compound, space group, system, method, mean atomic volume [Å^3/atom]
WTa2S5Te, Cm, -, r²SCAN+D3(BJ), 20.4
indium gallium nitride InGaN2, P3m1, at 1.5 GPa, PET-OMAD-S (machine-learned potential), 13.3
intermetallic PdAu3Zn4, P4/mmm, -, r²SCAN, 15.2
potassium fluoride KF2, I4/mmm, -, vdW-DF3-opt2, 16.1